Within PBE0-D3(BJ)//ωB97X-D3(BJ), the gas-phase protolysis MnCp2 + CH3CH2OH → Mn(CH3CH2O)Cp + CpH (remark: the same calculation in ωB97M-V missed its lab check on activation energies; the saddle lies below the separated products; a ground state's spin is unsure) is found to have an activation enthalpy at 298 K (from separated reactants, sextet path) of 14.8 kJ/mol.
the vapor-phase oxidative addition (OA) step NiCl2 + CH4 → NiH(CH3)Cl2 was studied in PBE0-D3(BJ)//ωB97X-D3(BJ) (remark: the same calculation in ωB97M-V missed its lab check on activation energies), where its enthalpic barrier at 298 K from infinitely separated reactants along the triplet reaction path equals 262.3 kJ mol⁻¹.
Within PBE0-D3(BJ)//ωB97X-D3(BJ), the gas-phase ligand exchange NbHF4 + SiH4 → NbH2F3 + SiH3F (remark: not checked against measurements) is found to have a H(TS) − H(separated reactants) at 298 K on the singlet (S = 0) surface of 70.0 kJ mol⁻¹.
the gas-phase reaction Ga(C2H5)2(OH) + H2O → Ga(C2H5)(OH)2 + C2H6 was studied in r²SCAN-D4//ωB97X-D3(BJ) (remark: the same calculation in ωB97M-V missed its lab check on activation energies), where its H(TS) − H(separated reactants) at 298 K on the singlet (S = 0) surface equals 32.5 kJ mol⁻¹.
the gas-phase ligand exchange PtH(CH3)(cod) + BH3 → PtH2(cod) + BH2CH3 (cod: 1,5-cyclooctadiene) was studied in PW6B95-D3(BJ)//ωB97X-D3(BJ) (remark: not checked against measurements), where its H(TS) − H(separated reactants) at 298 K on the singlet (S = 0) surface equals -24.1 kJ mol⁻¹.
the vapor-phase conversion of MoH3Cl and SiH4 into MoH4 and SiH3Cl by exchange of ligands was studied in ωB97M-V//ωB97X-D3(BJ) (remark: not checked against measurements; the saddle lies below the separated products), where its enthalpic barrier at 298 K from infinitely separated reactants along the triplet reaction path equals 66.9 kJ mol⁻¹.
the gas-phase reaction MoF6 + PH3 → Mo(PH2)F5 + HF was studied in ωB97M-V//ωB97X-D3(BJ) (remark: this method missed its lab check on activation energies), where its H(TS) − H(separated reactants) at 298 K on the singlet (S = 0) surface equals 129.2 kJ mol⁻¹.
Within PBE0-D3(BJ)//ωB97X-D3(BJ), the gas-phase oxidative addition Rh(CH2CHCH2)(CO)2 + CH4 → RhH(CH2CHCH2)(CH3)(CO)2 (remark: the same calculation in ωB97M-V missed its lab check on activation energies) is found to have a H(TS) − H(separated reactants) at 298 K on the singlet (S = 0) surface of 156.6 kJ mol⁻¹.
the gas-phase reaction SiCl(CH3)3 + CH3SH → SiCl(CH3)2(SCH3) + CH4 was studied in r²SCAN-D4//ωB97X-D3(BJ) (remark: the same calculation in ωB97M-V missed its lab check on activation energies), where its H(TS) − H(separated reactants) at 298 K on the singlet (S = 0) surface equals 191.4 kJ mol⁻¹.
the vapor-phase oxidative addition (OA) step RhCl3 + H2S → RhH(SH)Cl3 was studied in CCSD(T)//ωB97X-D3(BJ) (remark: the same calculation in ωB97M-V missed its lab check on activation energies; a ground state's spin is unsure; a large T1 diagnostic; its basis overbinds saddles with such heavy atoms, so the barrier is probably too low), where its enthalpic barrier at 298 K from infinitely separated reactants along the triplet reaction path equals 5.6 kJ mol⁻¹.
the vapor-phase conversion of SnH(CH3)3 and BH3 into SnH2(CH3)2 and BH2CH3 by exchange of ligands was studied in ωB97M-V//ωB97X-D3(BJ) (remark: not checked against measurements), where its H(TS) − H(separated reactants) at 298 K on the singlet (S = 0) surface equals 22.1 kJ mol⁻¹.
Within ωB97M-V//ωB97X-D3(BJ), the gas-phase silylation Ru(Me-amd)2(CO)2 + SiH2Cl2 → Ru(Me-amd)(SiHCl2)(CO)2 + HMe-amd (HMe-amd: N,N'-dimethylacetamidine, Me-amd: N,N'-dimethylacetamidinate) (remark: not checked against measurements; part of the path wasn't followed, so the barrier may be higher) is found to have a H(TS) − H(separated reactants) at 298 K on the singlet (S = 0) surface of 40.2 kJ mol⁻¹.
the gas-phase abstraction Ru(cymene)(tmm) + F → Ru(cyclo[C(C(CH3)2)CHCHC(CH3)CHCH])(tmm) + HF (cymene: p-cymene, tmm: trimethylenemethane) was studied in ωB97M-V//ωB97X-D3(BJ) (remark: this method missed its lab check on activation energies), where its ΔH‡(298 K) relative to separated reactants on the doublet surface equals -147.8 kJ mol⁻¹.
the gas-phase reaction RuCl2(CO)3 + CH3OH → Ru(CH3O)Cl(CO)3 + HCl was studied in CCSD(T)//ωB97X-D3(BJ) (ωB97X-V for some structures) (remark: the same calculation in ωB97M-V missed its lab check on activation energies; the saddle lies below the separated products; its basis overbinds saddles with such heavy atoms, so the barrier is probably too low), where its H(TS) − H(separated reactants) at 298 K on the singlet (S = 0) surface equals 13.3 kJ mol⁻¹.
the gas-phase insertion Pt(CH3)3Cp + SiF2 → Pt(SiF2CH3)(CH3)2Cp was studied in r²SCAN-D4//ωB97X-D3(BJ) (remark: the same calculation in ωB97M-V missed its lab check on activation energies; spin-contaminated), where its H(TS) − H(separated reactants) at 298 K on the singlet (S = 0) surface equals 27.9 kJ mol⁻¹.
the gas-phase oxidative addition Ir(hfac)(CO)2 + N2H4 → Ir(hfac)(NH2)2(CO)2 (hfac: hexafluoroacetylacetonate) was studied in PW6B95-D3(BJ)//ωB97X-D3(BJ) (remark: the same calculation in ωB97M-V missed its lab check on activation energies; spin-contaminated), where its H(TS) − H(separated reactants) at 298 K on the singlet (S = 0) surface equals 170.5 kJ mol⁻¹.
Within ωB97M-V//ωB97X-D3(BJ), the gas-phase protolysis Cu(acac)2 + (CH3)2NNH2 → Cu(CH3N(CH3)NH)(acac) + Hacac (Hacac: acetylacetone (enol), acac: acetylacetonate) (remark: this method missed its lab check on activation energies; the saddle lies below the separated products) is found to have a ΔH‡(298 K) relative to separated reactants on the doublet surface of 41.8 kJ mol⁻¹.
the vapor-phase exchange reaction of RuF5 with SiH3N(CH3)2 yielding Ru(N(CH3)2)F4 and SiH3F was studied in PW6B95-D3(BJ)//ωB97X-D3(BJ) (remark: not checked against measurements), where its quartet-path enthalpy barrier at 298 K measured from the separated reactants equals -165.4 kJ mol⁻¹.
Within PW6B95-D3(BJ)//ωB97X-D3(BJ), the gas-phase protolysis NbCp(CO)4 + N2H4 → Nb(NH2NH)(CO)4 + CpH (remark: the same calculation in ωB97M-V missed its lab check on activation energies; the saddle lies below the separated products) is found to have a H(TS) − H(separated reactants) at 298 K on the singlet (S = 0) surface of 134.0 kJ mol⁻¹.
Within CCSD(T)//ωB97X-D3(BJ), the vapor-phase conversion of WOCl4 and GeH4 into WH(O)Cl3 and GeH3Cl by exchange of ligands (remark: not checked against measurements; part of the path wasn't followed, so the barrier may be higher; its basis overbinds saddles with such heavy atoms, so the barrier is probably too low) is found to have a H(TS) − H(separated reactants) at 298 K on the singlet (S = 0) surface of 89.3 kJ mol⁻¹.
Within r²SCAN-D4//ωB97X-D3(BJ) (ωB97X-V for some structures), the vapor-phase oxidative addition (OA) step MoBr4 + CH3CH2I → Mo(C2H5)Br4I (remark: the same calculation in ωB97M-V missed its lab check on activation energies; spin-contaminated; backside and radical paths weren't searched) is found to have a H(TS) − H(separated reactants) at 298 K on the singlet (S = 0) surface of 116.5 kJ mol⁻¹.
Within PW6B95-D3(BJ)//ωB97X-D3(BJ), the vapor-phase conversion of MoOCl4 and GeH4 into MoH(O)Cl3 and GeH3Cl by exchange of ligands (remark: not checked against measurements) is found to have a H(TS) − H(separated reactants) at 298 K on the singlet (S = 0) surface of 81.6 kJ mol⁻¹.
the gas-phase ligand exchange Rh(hfac)(CO)2 + SiH2Cl2 → RhCl(CO)2 + SiH2ClOC(CF3)(CHC(CF3)(O)) (hfac: hexafluoroacetylacetonate) was studied in PW6B95-D3(BJ)//ωB97X-D3(BJ) (remark: not checked against measurements; the saddle lies below the separated products; a lower saddle may exist), where its H(TS) − H(separated reactants) at 298 K on the singlet (S = 0) surface equals 87.5 kJ mol⁻¹.
the vapor-phase oxidative addition (OA) step IrH(CO)3 + Si2H6 → IrH(SiH3)2(CO)3 was studied in PW6B95-D3(BJ)//ωB97X-D3(BJ) (remark: the same calculation in ωB97M-V missed its lab check on activation energies), where its H(TS) − H(separated reactants) at 298 K on the singlet (S = 0) surface equals 12.9 kJ mol⁻¹.
the gas-phase protolysis Pt(CH3)(NH2)2Cp + NH3 → Pt(NH2)3Cp + CH4 was studied in r²SCAN-D4//ωB97X-D3(BJ) (remark: the same calculation in ωB97M-V missed its lab check on activation energies), where its H(TS) − H(separated reactants) at 298 K on the singlet (S = 0) surface equals 148.4 kJ mol⁻¹.
Within PBE0-D3(BJ)//ωB97X-D3(BJ), the addition channel of the gas-phase RuOF4 + N2H4 reaction leading to Ru(NH2NH)(OH)F4 (remark: not checked against measurements) is found to have an enthalpic barrier at 298 K from infinitely separated reactants along the triplet reaction path of -10.5 kJ mol⁻¹.
the gas-phase protolysis Ta((CH3)3CN)(N(CH3)2)3 + CH3CH(CH3)OH → Ta(CH3CH(CH3)O)((CH3)3CN)(N(CH3)2)2 + HN(CH3)2 was studied in PBE0-D3(BJ)//ωB97X-D3(BJ) (remark: the same calculation in ωB97M-V missed its lab check on activation energies), where its H(TS) − H(separated reactants) at 298 K on the singlet (S = 0) surface equals -31.9 kJ mol⁻¹.
Within ωB97M-V//ωB97X-D3(BJ), the gas-phase silylation Ni(acac)2 + SiH2Cl2 → Ni(SiHCl2)(acac) + Hacac (Hacac: acetylacetone (enol), acac: acetylacetonate) (remark: not checked against measurements; a ground state's spin is unsure) is found to have a H(TS) − H(separated reactants) at 298 K on the singlet (S = 0) surface of 141.4 kJ mol⁻¹.
gas-phase abstraction from SiF4 by GeH3 to form SiF3 and GeH3F was studied in CCSD(T)//ωB97X-D3(BJ) (remark: the same calculation in ωB97M-V missed its lab check on activation energies; its basis overbinds saddles with such heavy atoms, so the barrier is probably too low), where its ΔH‡(298 K) relative to separated reactants on the doublet surface equals 179.5 kJ mol⁻¹.
Al(CH3CH(CH3)O)(CH3)2(g) + HI(g) → Al(CH3CH(CH3)O)(CH3)I(g) + CH4(g) was studied in PW6B95-D3(BJ)//ωB97X-D3(BJ) (remark: the same calculation in ωB97M-V missed its lab check on activation energies), where its H(TS) − H(separated reactants) at 298 K on the singlet (S = 0) surface equals 7.0 kJ mol⁻¹.
the gas-phase protolysis GeH3F + HF → GeH2F2 + H2 was studied in PW6B95-D3(BJ)//ωB97X-D3(BJ) (remark: the same calculation in ωB97M-V missed its lab check on activation energies), where its H(TS) − H(separated reactants) at 298 K on the singlet (S = 0) surface equals 122.0 kJ mol⁻¹.
Within r²SCAN-D4//ωB97X-D3(BJ) (ωB97X-V for some structures), the gas-phase reaction MoO2Br2 + Si(OH)3(Si(OH)3) → MoO2(Si(OH)3)Br + SiBr(OH)3 (second reactant: a molecular model of an oxygen vacancy, which is an Si-Si bond; surface modeled: silica) (remark: not checked against measurements; another of the model's groups binds in the highest saddle, which may lie too low; a far lower saddle may exist) is found to have a H(TS) − H(separated reactants) at 298 K on the singlet (S = 0) surface of 81.0 kJ mol⁻¹.